DFT results

ReAg2Cl6 (space group R-3, No. 148), -2.4% (0001) biaxial strain
functional: LDA
net magnetic moment: 0.3 μB per atom

tolbachite (CuCl2)
functional: r2SCAN
net magnetic moment: 0.0 μB per atom

HfTiV2O8 (space group C222)
functional: vdW-DF-cx
net magnetic moment: 0.2 μB per atom

Cu2HgSnO4 (space group I-42m)
functional: PBE
net magnetic moment: 0.0 μB per atom

HgCo3OF6 (space group Cmc2_1, No. 36)
functional: r2SCAN
net magnetic moment: 0.0 μB per atom

Ru3Co2Ni3 (space group P-4m2)
functional: r2SCAN
net magnetic moment: 0.9 μB per atom

Ti2Ag (space group P6_3/mmc, No. 194), at the lattice parameters of Ti2Ga
functional: PW91
net magnetic moment: 0.5 μB per atom

NiZnPCl, nanosheet
functional: PBE
net magnetic moment: 0.4 μB per atom

Sr2TiRuO6 (space group I4/m, No. 87), -1.6% (001) biaxial strain
functional: AM05
net magnetic moment: 0.2 μB per atom

RbCrPbO4 (space group Pnma)
functional: PBE+U
net magnetic moment: 0.1 μB per atom

HfV2O6 (space group C222, No. 21), -2% (100) biaxial strain
functional: vdW-DF-C09
net magnetic moment: 0.2 μB per atom

B2 CoFe, (001) biaxial strain, ε∥ = -3.6%, ε⊥ = 0
functional: r2SCAN
net magnetic moment: 2.3 μB per atom
measured: unstrained CoFe (Pm-3m): saturation moment per atom = 2.4 μB (nearly complete atomic order)